Simulation summary

cinnabar-type mercury(II) telluride, (0001) in-plane biaxial strain of +2.25%; HSE06; computed band-gap energy 0.71 eV [experiment: unstrained HgTe (phase not stated): band gap 0.0 eV (zero-gap material)]
L12 LaPd3 (Pm-3m); PBE; lowest zone-centre optic mode frequency (negative when imaginary) 91.61 cm⁻¹
In2AlN3 (Imm2), uniaxial [001] strain of -3.6%; PBE; average volume per atom 14.1 Å³ per atom
LaYNb2O8 (C2), uniaxial [010] strain of -1.5%; HSEsol; computed smallest valence-to-conduction band gap at the same k-point 5.277 eV
cubic zirconium(III) nitride, uniaxial [001] strain of +2.25%; PBEsol; computed band-gap energy 0.00 eV [experiment: unstrained ZrN (NaCl type, Fm-3m): band gap 0 eV (a metal, no gap)]
4H-barium ruthenium trioxide (P6_3/mmc); r2SCAN (remark: doubtful); DOS within ~0.4 eV of E_F 0.579 states/eV per atom
BeCo2O3 (Imm2), (001) in-plane biaxial strain of -2%; AM05; total magnetic moment per atom 0.00 μB/atom
ScFe3Pt3P4 (Amm2), spins alternating (001) planes; r2SCAN; total magnetic moment per atom 0.00 μB/atom